Simulation summary

| Compound | Functional | Log10 of the forward rate constant in s⁻¹ (200 °C) | Log10 of the forward rate constant in s⁻¹ (300 °C) | Log10 of the forward rate constant in s⁻¹ (400 °C) | Log10 of the backward rate constant in s⁻¹ (300 °C, per site at unit coverages) |
|---|---|---|---|---|---|
| reaction MoCp2* → Mo(Cp)* + (Cp)* on Mo(110) | harmonic transition-state theory on RPBE//rev-vdW-DF2 | 11.0 | 11.4 | 11.8 | 12.7 |